DFT results

Task: estimate the optB88-vdW on rev-vdW-DF2 geometries result for an ordered monolayer of the alcohol C18H38O (R-OH → RO* + ½ H2, R = octadecyl) on pristine Cu(100) (remark: this kind of calculation missed its lab check).
Answer: SAM packing density with the lowest energy per adsorbate (3.94 vs 4.51 vs 5.26) 5.26 molecules/nm²

Q: What does BEEF-vdW on rev-vdW-DF2 geometries give for an ordered monolayer of the amine C4H11N (R-NH2 → RNH2*, R = butyl) on pristine Rh(111) (remark: this kind of calculation missed its lab check)?
A: The SAM packing density with the lowest energy per adsorbate (4.02 vs 4.6 vs 5.36) is 4.60 molecules/nm².

Task: estimate the r2SCAN+rVV10 on rev-vdW-DF2 geometries result for an ordered monolayer of the thiol C11H24OS (R-SH → RS* + ½ H2, R = 11-hydroxyundecyl) on pristine Ag(111) (remark: this kind of calculation missed its lab check; without the metal adatoms that real thiolates bind).
Answer: SAM packing density with the lowest energy per adsorbate (3.97 vs 4.63 vs 5.56) 3.97 molecules/nm²

Q: What does BEEF-vdW on rev-vdW-DF2 geometries give for an ordered monolayer of the phosphonic acid C7H9O3P (R-PO(OH)2 → RPO3H* + ½ H2, R = benzyl) on clean TiN(100) (remark: this kind of calculation missed its lab check)?
A: The SAM packing density with the lowest energy per adsorbate (3.2 vs 3.74 vs 4.48) is 3.20 molecules/nm².

Q: What does r2SCAN+rVV10 on rev-vdW-DF2 geometries give for an ordered monolayer of the thiol C2H6S (R-SH → RS* + ½ H2, R = ethyl) on pristine Pt(111) (remark: this kind of calculation missed its lab check)?
A: The SAM packing density with the lowest energy per adsorbate (3.75 vs 4.28 vs 5) is 3.75 molecules/nm².

Task: estimate the rev-vdW-DF2 result for an ordered monolayer of the alcohol C8H18O (R-OH → RO* + ½ H2, R = octyl) on pristine Al(111) (remark: this kind of calculation missed its lab check).
Answer: SAM packing density with the lowest energy per adsorbate (3.63 vs 4.15 vs 4.84) 3.63 molecules/nm²

Task: estimate the r2SCAN+rVV10 on rev-vdW-DF2 geometries result for an ordered monolayer of the sulfonic acid C10H5F17O3S (R-SO3H → RSO3* + H*, R = 1H,1H,2H,2H-perfluorodecyl, H* on a surface anion) on pristine (110) surface of rutile SnO$_{2}$ (remark: this kind of calculation missed its lab check; sensitive to the slab's thickness).
Answer: SAM packing density with the lowest energy per adsorbate (1.86 vs 2.33 vs 3.11) 2.33 molecules/nm²

Q: What does BEEF-vdW on rev-vdW-DF2 geometries give for an ordered monolayer of the carboxylic acid C13H10O2 (R-COOH → RCOO* + ½ H2, R = biphenyl-4-yl) on pristine Ta(110) (remark: this kind of calculation missed its lab check; at one density or more, a carboxylate has bent over, and binds through its carbon too)?
A: The SAM packing density with the lowest energy per adsorbate (3.72 vs 4.35 vs 5.21) is 3.72 molecules/nm².

Q: What does rev-vdW-DF2 give for an ordered monolayer of the amine C8H19N (R-NH2 → RNH2*, R = octyl) on bare GaN(10-10) (remark: this kind of calculation missed its lab check; at one density or more, protons moved, so the layer isn't quite the equation's product)?
A: The SAM packing density with the lowest energy per adsorbate (2.43 vs 3.04 vs 4.06) is 3.04 molecules/nm².

Q: What does optB88-vdW on rev-vdW-DF2 geometries give for an ordered monolayer of the amine C4H11N (R-NH2 → RNH2*, R = butyl) on bare CoSi2(111), ending in a Si-Co-Si trilayer (remark: this kind of calculation missed its lab check; at one density or more, not every molecule is bonded to the surface)?
A: The SAM packing density with the lowest energy per adsorbate (3.28 vs 4.1 vs 5.47) is 3.28 molecules/nm².

Task: estimate the rev-vdW-DF2 result for an ordered monolayer of the phosphonic acid C11H23O3P (R-PO(OH)2 → RPO3H* + ½ H2, R = undec-10-enyl) on bare Ni(111) (remark: this kind of calculation missed its lab check).
Answer: SAM packing density with the lowest energy per adsorbate (3.21 vs 3.85 vs 4.81) 4.81 molecules/nm²

Q: What does rev-vdW-DF2 give for an ordered monolayer of the alcohol C4H10O (R-OH → RO* + H*, R = butyl, H* on a surface anion) on bare wurtzite ZnO(10-10) (remark: this kind of calculation missed its lab check; at one density or more, protons moved, so the layer isn't quite the equation's product)?
A: The SAM packing density with the lowest energy per adsorbate (2.98 vs 3.98 vs 4.47) is 3.98 molecules/nm².

Task: estimate the BEEF-vdW on rev-vdW-DF2 geometries result for an ordered monolayer of the alkene C8H3F5 (Si-H* + R-CH=CH2 → Si-CH2CH2R*, R = pentafluorophenyl) on (111) face of Si with one Si–H bond per top-layer atom (remark: this kind of calculation missed its lab check).
Answer: SAM packing density with the lowest energy per adsorbate (2.61 vs 3.13 vs 3.91) 3.91 molecules/nm²

Task: estimate the r2SCAN+rVV10 on rev-vdW-DF2 geometries result for an ordered monolayer of the amine C12H27N (R-NH2 → RNH2*, R = dodecyl) on clean TiC(100) (remark: this kind of calculation missed its lab check).
Answer: SAM packing density with the lowest energy per adsorbate (3.57 vs 4.29 vs 5.36) 3.57 molecules/nm²

Q: What does r2SCAN+rVV10 on rev-vdW-DF2 geometries give for an ordered monolayer of the amine C4H11N (R-NH2 → RNH2*, R = butyl) on bare hexagonal La2O3(0001) (remark: this kind of calculation missed its lab check)?
A: The SAM packing density with the lowest energy per adsorbate (2.99 vs 3.74 vs 4.99) is 3.74 molecules/nm².

Task: estimate the BEEF-vdW on rev-vdW-DF2 geometries result for an ordered monolayer of the amine C6H7N (R-NH2 → RNH2*, R = phenyl) on bare tetragonal SrTiO3(001), TiO2-ended (remark: this kind of calculation missed its lab check; at one density or more, not every molecule is bonded to the surface).
Answer: SAM packing density with the lowest energy per adsorbate (2.2 vs 3.3 vs 4.95) 2.20 molecules/nm²

Q: What does rev-vdW-DF2 give for an ordered monolayer of the thiol C4H10S (R-SH → RS* + ½ H2, R = butyl) on pristine Nb(110) (remark: this kind of calculation missed its lab check)?
A: The SAM packing density with the lowest energy per adsorbate (3.72 vs 4.34 vs 5.21) is 3.72 molecules/nm².

Q: What does r2SCAN+rVV10 on rev-vdW-DF2 geometries give for an ordered monolayer of the alcohol C10H5F17O (R-OH → RO* + ½ H2, R = 1H,1H,2H,2H-perfluorodecyl) on pristine Au(111) (remark: this kind of calculation missed its lab check; without the herringbone reconstruction)?
A: The SAM packing density with the lowest energy per adsorbate (2.29 vs 2.75 vs 3.43) is 2.75 molecules/nm².

Q: What does BEEF-vdW on rev-vdW-DF2 geometries give for an ordered monolayer of the silanetriol C10H7F17O3Si (O-H* + R-Si(OH)3 → O-Si(OH)2R* + H2O, R = 1H,1H,2H,2H-perfluorodecyl) on α-quartz SiO2(10-10) with 7.6 vicinal silanols per nm² (remark: this kind of calculation missed its lab check; the silanes aren't cross-linked)?
A: The preferred areal density based on per-molecule energy (2.55 versus 3.82) is 2.55 molecules/nm².

Q: What does optB88-vdW on rev-vdW-DF2 geometries give for an ordered monolayer of the sulfonic acid C6H6O3S (R-SO3H → RSO3* + ½ H2, R = phenyl) on bare Co(0001) (remark: this kind of calculation missed its lab check)?
A: The SAM packing density with the lowest energy per adsorbate (3.17 vs 3.81 vs 4.76) is 4.76 molecules/nm².

Q: What does rev-vdW-DF2 give for an ordered monolayer of the sulfonic acid C4H10O3S (R-SO3H → RSO3* + H*, R = butyl, H* on a surface anion) on clean AlN(10$\bar{1}$0) (remark: this kind of calculation missed its lab check)?
A: The SAM packing density with the lowest energy per adsorbate (2.59 vs 3.24 vs 4.32) is 3.24 molecules/nm².

Q: What does r2SCAN+rVV10 on rev-vdW-DF2 geometries give for an ordered monolayer of the phosphonic acid C6H6F9O3P (R-PO(OH)2 → RPO3H* + H*, R = 1H,1H,2H,2H-perfluorohexyl, H* on a surface anion) on clean anatase TiO$_{2}$(101) surface (remark: this kind of calculation missed its lab check)?
A: The SAM packing density with the lowest energy per adsorbate (2.07 vs 2.58 vs 3.45) is 2.58 molecules/nm².

Q: What does r2SCAN+rVV10 on rev-vdW-DF2 geometries give for an ordered monolayer of the thiol C18H38S (R-SH → RS* + ½ H2, R = octadecyl) on bare NiAl(110) (remark: this kind of calculation missed its lab check)?
A: The preferred areal density based on per-molecule energy (3.46 versus 4.33) is 3.46 molecules/nm².

Task: estimate the r2SCAN+rVV10 on rev-vdW-DF2 geometries result for an ordered monolayer of the thiol C6H6S (R-SH → RS* + ½ H2, R = phenyl) on bare Re(0001) (remark: this kind of calculation missed its lab check; at one density or more, a ring has leant over, and binds through its carbons).
Answer: SAM packing density with the lowest energy per adsorbate (3.81 vs 4.36 vs 5.08) 3.81 molecules/nm²

Task: estimate the r2SCAN+rVV10 on rev-vdW-DF2 geometries result for an ordered monolayer of the silanetriol C12H25F3O3Si (O-H* + R-Si(OH)3 → O-Si(OH)2R* + H2O, R = 12,12,12-trifluorododecyl) on 4H-SiC(0001), with one OH on each top Si atom (remark: this kind of calculation missed its lab check; on the hexagonally stacked one of this polytype's two terraces; the silanes aren't cross-linked).
Answer: SAM packing density with the lowest energy per adsorbate (3.49 vs 4.07 vs 4.88) 4.07 molecules/nm²

Q: What does r2SCAN+rVV10 on rev-vdW-DF2 geometries give for an ordered monolayer of the alkyne C6H10 (Ge-H* + R-C≡CH → Ge-CH=CHR*, R = butyl) on Ge(111), with one H on each top Ge atom (remark: this kind of calculation missed its lab check)?
A: The preferred areal density based on per-molecule energy (3.61 versus 4.81) is 4.81 molecules/nm².

Task: estimate the BEEF-vdW on rev-vdW-DF2 geometries result for an ordered monolayer of the thiol C8H18S (R-SH → RS* + H*, R = octyl, H* on a surface anion) on bare α-Al2O3(1-102) (remark: this kind of calculation missed its lab check).
Answer: preferred areal density based on per-molecule energy (2.74 versus 4.11) 2.74 molecules/nm²

Task: estimate the optB88-vdW on rev-vdW-DF2 geometries result for an ordered monolayer of the thiol C6HF5S (R-SH → RS* + ½ H2, R = pentafluorophenyl) on pristine W(110) (remark: this kind of calculation missed its lab check; at one density or more, a packing with broken molecules is lower, so the layer may not last).
Answer: SAM packing density with the lowest energy per adsorbate (2.83 vs 3.54 vs 4.04) 2.83 molecules/nm²